Simulation summary

## I_P in single-layer phosphorene without substrate
rev-vdW-DF2 results
remark: depends on the cell's size; not checked against measurements
formation energy when neutral (from solid I and black P): 1.18 eV
formation energy when neutral (with P from the monolayer itself and the rest from the elements): 1.29 eV

## adlayer of ZrCp on Si-terminated ZrSi2(021) (axes c < a < b), surface cell area 1.53 nm²
r2SCAN+rVV10//rev-vdW-DF2 results
remark: not checked against measurements
E_form per adsorbate (mean, 0.7 nm⁻², reference states Zr(s), CH₄(g), H₂(g)): 3.26 eV
E_form per adsorbate (mean, 1.3 nm⁻², reference states Zr(s), CH₄(g), H₂(g)): 3.27 eV
E_form per adsorbate (mean, 2.0 nm⁻², reference states Zr(s), CH₄(g), H₂(g)): 3.37 eV
E_form per adsorbate (mean, 2.6 nm⁻², reference states Zr(s), CH₄(g), H₂(g)): 3.57 eV
E_form per adsorbate (mean, 3.3 nm⁻², reference states Zr(s), CH₄(g), H₂(g)): 3.85 eV
E_form per adsorbate (mean, 3.9 nm⁻², reference states Zr(s), CH₄(g), H₂(g)): 4.08 eV

## a regular O atom near the interface of amorphous SiO2 on amorphous InGaZnO4, 3.0 Å into the amorphous SiO2 from interface 2, total charge +1, reaction: O-H → H on another O, sought towards the channel's middle
r2SCAN results
remark: one path at one site in one model; only H's modes are counted; not checked against measurements
ZPE correction to E_a,fwd with ordinary hydrogen (protium): -0.140 eV
zero-point energy of the transition state minus that of the reactant state, with deuterium: -0.099 eV
zero-point energy correction to the reverse barrier for hydrogen: -0.147 eV
ΔZPE‡_rev (D): -0.104 eV
ZPE correction to ΔE_rxn with ordinary hydrogen (protium): 0.007 eV
reaction-energy shift from zero-point motion for ²H: 0.005 eV

## 2H-MoSe2 (P63/mmc) with As on 1% of the Se sites (3.2×10²⁰ cm⁻³), bulk layered crystal, periodic array of neutral dopants, at the undoped r2SCAN+rVV10 lattice, no spin-orbit coupling
r2SCAN on r2SCAN+rVV10 geometries results
remark: the same calculation in HSE06 missed its lab check
m*_opt along c (rigid-band model of the undoped host at the same hole density): 1.24 m₀
optical (conductivity) effective mass of holes normal to the c axis (undoped host, RBA, same carrier density): 0.864 m₀

## the aqueous equilibrium [Ni(H2O)6]²⁺ + C10H8N2 ⇌ [Ni(C10H8N2)(H2O)4]²⁺ + 2 H2O, ligand, in any protonation state: 2,2′-bipyridine
ωB97M-V/SMD//B3LYP-D4 with 12 explicit outer waters results
remark: this method missed its lab check; the method's mean absolute error on like measurements is 1.8 log units
log stability constant (log₁₀ K) at 25 °C: 9.6
standard Gibbs free energy change for the reaction at 25 °C: -55.0 kJ/mol

## elementary step SiHF₃* + * → SiHF₂* + F* on W(110)
r2SCAN+rVV10//rev-vdW-DF2 results
remark: the same calculation in rev-vdW-DF2 missed its lab check; it probably has a faster way to split; the saddle is mainly another motion than the bond's breaking
activation barrier relative to the adsorbed reactant: 0.16 eV
E_a,app (from the gas-phase reactant): -0.16 eV

## single gas-phase pair of neutral He and Sr atoms, most stable electronic state found within the spin-unrestricted approach
scalar-relativistic r2SCAN results
net number of unpaired spins at a separation of 3.5 Å: 0.00
net number of unpaired spins at a separation of 3.75 Å: 0.00

## metal-insulator-metal stack of monoclinic (010) ZrO₂ with (001) TiN electrodes, N atom (bonded to 5 Ti at 2.12 to 2.27 Å and 1 Zr at 2.27 Å; in the electrode's outer plane) in a stack
r2SCAN ΔSCF results
remark: atoms' shifts narrowly missed their lab check; one small model of the interface; the stack has a lower, rebuilt form; the stack's own moments are left out
nitrogen 1s photoelectron binding energy E_b below the Fermi level, calibrated to one experimental reference line: 397.00 eV
N 1s core-level shift relative to the mean binding energy inside the electrode: -0.03 eV

## the reaction CH3C(CH2)NC* → CH2C(CH2)NC* + H* on Ni/Si-terminated NiSi(111)
optB88-vdW//rev-vdW-DF2 results
remark: not checked against measurements; the surface itself rearranges
reaction energy E_rxn, non-interacting separate adsorbates: 0.04 eV

## free-standing (100)-cut slab of Pbca TiO₂ (brookite) containing 6 layers of metal atoms, O exchanged for NH on both surfaces at 1 per 28 Å² each, indexed to lattice parameters 9.2, 5.4 and 5.1 Å
HSE06 on r2SCAN+rVV10 geometries results
remark: not checked against measurements; these methods wrongly put other TiO2 phases below rutile
energy relative to the bulk rutile (P42/mnm) phase and free NH3 and H2O at 0 K: 430.2 meV per cation
energy of the parent bulk crystal relative to bulk rutile (P42/mnm): -41.7 meV per cation

## adsorbed Cr(CO)₆ on unpassivated Ge(100) with a p(2×2) buckled-dimer reconstruction, 0.78 intact molecules per nm²
r2SCAN+rVV10 results
Q_Bader(adsorbate), net: -0.09 e
adsorption-induced vacuum level shift: -0.08 eV

## NiSi2 (Fm-3m), randomly placed Si vacancies, 5.8 per 100 lattice sites, or 9% of the Si sites
PBEsol results
calculated density: 4.81 g/cc
volumetric strain with respect to the ideal crystal with an equal number of sites (error bar of at least 0.5 percentage points): -3.0 %

## (2̄01)-oriented freestanding β-Ga₂O₃ (C2/m) film 6 cation layers thick, indexed on a 12.2 × 3.0 × 5.8 Å cell, 2×1 cell, with 2 × (O replaced by 2 F) on each face per 45 Å² cell
r2SCAN+rVV10 results
remark: not checked against measurements
surface energy σ (mean of both faces, relative to the crystal and free HF and H2O at 0 K): -0.10 J/m^2
energy relative to the bulk β (C2/m) phase and free HF and H2O at 0 K: -22.4 meV per cation
ΔE per O → 2 F exchange vs. the bare slab (HF in, H₂O out, negative if favorable): -1.941 eV
abs(E_vac(top face) − E_vac(bottom face)): 0.00 eV
ionisation energy minus that of the adsorbate-free film (taken from the bulk valence band edge, mean of both sides): 0.20 eV

## gaseous Mo(NtBu)F2, name: (tert-butylimido)difluoromolybdenum
B2GP-PLYP-D3(BJ)//ωB97X-D3(BJ) results
remark: not checked against measurements; spin-contaminated
vertical IP: 8.37 eV
adiabatic IE: 7.76 eV
vertical electron detachment energy of the anion: 1.39 eV

## first transition state in the aqueous cleavage of the Si-O bond of SiF3-OSi(OH)3 (a cluster model of SiO2) by OH⁻ with N(CH3)4⁺, 3 further explicit waters, etchant at 1 mol/L, its parts already together, associative path; at this point: Si-O forms and H transfer
ωB97M-V/SMD//B3LYP-D4 results
Wiberg index of the scissile Si–O bond to the leaving group: 0.79
charge of the central Si in Knizia's intrinsic atomic orbital scheme: 2.07 e
IAO-derived partial atomic charge on the O being displaced: -1.02 e
WBI of the forming Si–O bond: 0.22

## gaseous Ge(OMe)3, name: trimethoxogermanium
r2SCAN-D4//ωB97X-D3(BJ) results
remark: not checked against measurements
vertical IP: 8.03 eV
adiabatic IE: 7.19 eV
vertical electron affinity (VEA): 1.42 eV
electron affinity E(optimized neutral) − E(optimized anion): 2.40 eV
vertical electron detachment energy of the anion: 3.04 eV

## a single Pt adatom on bare β-Mo2N(001)
rev-vdW-DF2 results
remark: the same calculation in r2SCAN+rVV10 missed its lab check on barriers
lowest hopping diffusion barrier: 1.717 eV
surface migration energy by the hopping mechanism, second easiest direction: 1.750 eV

## gaseous HfCl3(NH3), name: amminetrichlorohafnium
PBE0-D3(BJ)//ωB97X-D3(BJ) results
remark: not checked against measurements
vertical IP: 6.85 eV
adiabatic IE: 5.83 eV
vertical electron affinity (VEA): 0.60 eV
electron affinity E(optimized neutral) − E(optimized anion): 0.83 eV
vertical electron detachment energy of the anion: 1.12 eV

## parallel bilayer of CdI2-type CaCl2 on InSe in AbbA CaB stacking, stacking listed bottom to top, anions in uppercase, layers strained to a common in-plane lattice constant
HSE06-D3(BJ) on r2SCAN+rVV10 geometries results
remark: not checked against measurements
change in electrostatic potential from the bottom vacuum to the top vacuum: 31.7 mV

## baddeleyite-type hafnium(IV) oxide, As_O, at the O site with 3 Hf neighbors (average distance 2.08 Å), spin moment 0 μB in the +1 charge state and 1 μB in the 0 charge state
HISS results
remark: it has rearranged away from the named sites; a lower electronic state was found; one charge is never the lowest (negative U); such values missed their lab check
classical (Franck-Condon) emission energy for radiative electron capture at charge +1: 0.43 eV
E_opt (vertical), electron photoionization to the conduction band from charge 0: 4.24 eV

## single gas-phase pair of neutral B and Os atoms, lowest-energy electronic solution found, classical scattering integral over the repulsive part of the pair potential, energy as E_CM
scalar-relativistic Hartree-Fock results
remark: not checked against measurements
momentum transfer cross-section σ_mt at a collision energy of 100 eV: 2.55 Å²
momentum transfer cross-section σ_mt at a collision energy of 300 eV: 1.49 Å²
momentum transfer cross-section σ_mt at a collision energy of 1000 eV: 0.723 Å²
momentum transfer cross-section σ_mt at a collision energy of 3000 eV: 0.331 Å²

## polar orthorhombic (Pca21) Hf0.5Zr0.5O2 with Ce on 6.25% of the cation sites, (111) film at -3% biaxial strain, one quasi-random Hf15Zr15Ce2O64 cell, single domain, axis 1 the long one and 3 along the polarization as counted from fluorite
LDA results
remark: not checked against measurements
stiffness tensor element c11: 452 GPa
stiffness tensor element c22: 420 GPa
stiffness tensor element c33: 380 GPa
stiffness tensor element c23: 151 GPa
stiffness tensor element c13: 165 GPa
stiffness tensor element c12: 205 GPa

## ZrO₂ in the polar orthorhombic (Pca2₁) phase with anion-site N (3.12%) and compensating vacancies on 1.56% of the O sites, single-domain (001)-oriented film, -2% biaxial strain, Zr₃₂O₆₁N₂ supercell, axis 1 along the long axis, axis 3 along the polarization referenced to fluorite
r2SCAN+rVV10 results
remark: not checked against measurements
stiffness tensor element c11: 439 GPa
stiffness tensor element c22: 393 GPa
stiffness tensor element c33: 418 GPa
stiffness tensor element c23: 152 GPa
stiffness tensor element c13: 138 GPa
stiffness tensor element c12: 200 GPa

## ZnBr + F⁺ + 2e⁻ channel in the electron ionization of gas-phase ZnFBr
r2SCAN-D4//ωB97X-D3(BJ) results
remark: not checked against measurements
thermodynamic threshold energy at 0 K: 22.61 eV

## c-[C(CHCH₃)CCHCHCH]* + O* → c-[C(CHCH₂)CCHCHCH]* + OH* on Ru(101̄5)
harmonic transition-state theory on RPBE//rev-vdW-DF2 results
log10 of the site-normalized forward rate constant in s⁻¹ at unit coverages, 200 °C: 2.4
log10 of the site-normalized forward rate constant in s⁻¹ at unit coverages, 300 °C: 4.1
log10 of the site-normalized forward rate constant in s⁻¹ at unit coverages, 400 °C: 5.4
log10(k_rev/s⁻¹) at 300 °C, per site at unit coverages: 2.4

## HI adsorbed on the Al/Sc termination of Al₃Sc(111)
optB88-vdW//rev-vdW-DF2 results
remark: the same calculation in rev-vdW-DF2 missed its lab check on binding energies
ΔG_ads (harmonic approximation, 200 °C, 10 Pa): 0.49 eV
ΔG_ads (harmonic approximation, 300 °C, 10 Pa): 0.70 eV
ΔG_ads (harmonic approximation, 400 °C, 10 Pa): 0.90 eV

## a-In-Ga-O (cation ratio In:Ga = 1:5), O atom (bonded to 1 In and 2 Ga; 2.98 Å from the defect) at an O vacancy (charge 0; the missing O was bonded to 1 In and 3 Ga; nearest metals Ga at 1.3 Å, In at 2.2 Å, Ga at 2.4 Å, Ga at 3.0 Å and In at 3.5 Å)
LAK on r2SCAN geometries results
remark: such values missed their lab check; a learned potential made the glass
C_Q(¹⁷O): 4.35 MHz

## gaseous MoH3, name: molybdenum trihydride
binary-encounter-Bethe (BEB) theory on Hartree-Fock orbitals with an ωB97M-V threshold results
remark: not checked against measurements; Hartree-Fock's electronic state may differ from DFT's
k_iz (Maxwellian, T_e = 2 eV): 2.7e-16 m³/s
k_iz (Maxwellian, T_e = 3 eV): 2.1e-15 m³/s
k_iz (Maxwellian, T_e = 5 eV): 1.2e-14 m³/s
k_iz (Maxwellian, T_e = 10 eV): 5.7e-14 m³/s

## wurtzite-type AlN with erbium substituted on 4.17% of the cation sites, zero external stress, random alloy modelled by one Al₄₆Er₂N₄₈ SQS
r2SCAN+rVV10 results
effective coordination of Al atoms: 4.0
average bond distance of Al to its bonded neighbors: 1.894 Å
effective coordination of Er atoms: 4.0
average bond distance of Er to its bonded neighbors: 2.162 Å
effective coordination of N atoms: 3.9
average bond distance of N to its bonded neighbors: 1.897 Å

## single gas-phase pair of neutral Ca and Xe atoms, lowest-energy state found, zero impact parameter, as a function of c.m. collision energy
scalar-relativistic Hartree-Fock results
remark: not checked against measurements
r_min at 1000 eV: 0.612 Å
r_min at 3000 eV: 0.4197 Å

## single gas-phase pair of neutral K and V atoms, most stable electronic state found within the spin-unrestricted approach
scalar-relativistic MP2 results
remark: less sure, as one determinant describes the pair poorly; unlike r2SCAN's
net number of unpaired spins at a separation of 2 Å: 4
net number of unpaired spins at a separation of 2.2 Å: 4

## h-boron nitride (P6₃/mmc), Re_B, chemical potentials referenced to the elemental phases
HSE06 results
remark: a hybrid suits this metal reservoir poorly; not checked against measurements
formation energy ΔE_f with the Fermi level at the center of the bandgap: 8.30 eV
defect charge state q (E_F at midgap): 0.00 e
formation energy at the VBM for charge state +2: 4.95 eV
formation energy at the VBM for charge state +1: 6.03 eV
formation energy at the VBM for charge state 0: 8.30 eV
formation energy at the VBM for charge state -1: 12.26 eV